Simulation summary

Formula  System  Functional  Remark  Result
hydroxylated (-111) face of monoclinic-phase HfO$_2$ with singly coordinated OH at 2.3 nm⁻² and bridging OH at 2.3 nm⁻²  band of the O-H stretch of hydrogen-bonded OH bonded to two Hf (the lower in wavenumber of 2 such; one mode per cell) at the reacting site after the step O-H* + O-Hf(OH)3* → (O)2Hf(OH)2* + H2O (earlier: HfCl4 binds at O-H and loses Cl as HCl, then H2O replaces the grafted group's Cl with OH, releasing HCl (three times)), computational cell 1.3 nm² in area  PBEsol  the product may have lower forms  average length of the bonds undergoing the stretching vibration 1.031 angstrom
H-terminated Si(110) (apart from the reaction site)  band of the Ge-H stretch of GeH bonded to Ge and two Si (one mode per cell) at the reacting site after the step SiH3CH3(g) → SiH2CH3* + H* (at two bonded surface atoms (bare Ge and bare Ge)), computational cell 1.3 nm² in area  PBEsol  the product may have lower forms  average length of the bonds undergoing the stretching vibration 1.551 angstrom
a-InGaZnO$_4$ with 6.9 surface OH sites per nm²  band of the Hf-O stretch of O bonded to Ga and Hf (mixed with the Ga-O stretch of O bonded to Ga and Hf; one mode per cell) at the reacting site after the step O-H* + HfCl4 → O-HfCl3* + HCl, computational cell 1.2 nm² in area  PBEsol  one small patch, and a learned potential made the glass; the product may have lower forms  average length of the bonds undergoing the stretching vibration 1.868 angstrom
α-quartz SiO2(0001) with 9.7 geminal silanols per nm²  band of the symmetric Si-C stretch of CH3 bonded to Si (mixed with the symmetric Si-O stretch of O bonded to two Si; one mode per cell) at the reacting site after the step O-H* + SiMe3(NMe2) → O-SiMe3* + HNMe2, 1.4 nm² cell  rev-vdW-DF2  the product may have lower forms  average length of the bonds undergoing the stretching vibration 1.869 angstrom
bare Mo(110)  band of the C-H stretch of CH bonded to two C, Mo and Pt (mixed with the C-H stretch of CH bonded to two C and three Mo; one mode per cell) at the reacting site after the step Pt(MeCp)Me3 → Pt(MeCp)Me2* + Me*, 1.1 nm² cell  r2SCAN+rVV10  other bonds also changed, which the equation doesn't show; the product may have lower forms  average length of the bonds undergoing the stretching vibration 1.095 angstrom; longitudinal interatomic force constant (Cartesian IFC) of the bond 30.0 eV/Å²; contribution of the assigned motion to the band 77 %
β-Si3N4(0001) with 6.0 NH2 and 6.0 NH per nm²  band of the N-H stretch of weakly hydrogen-bonded NH bonded to two Si (one mode per cell) at the reacting site after the step N-H* + Hf(OMe)4 → N-Hf(OMe)3* + MeOH, 1.5 nm² cell  r2SCAN+rVV10  the product may have lower forms  average length of the bonds undergoing the stretching vibration 1.016 angstrom; longitudinal interatomic force constant (Cartesian IFC) of the bond 40.1 eV/Å²; hydrogen-bonded H···N separation 2.59 angstrom